Simulation summary

HfTiNiSi3 (space group Amm2), (010) surface, 7.4 Å film by r2SCAN => workfunction 4.4 eV
RuCoGa2 (space group Fm-3m), (110) surface, 6.2 Å film by r2SCAN => workfunction 4.8 eV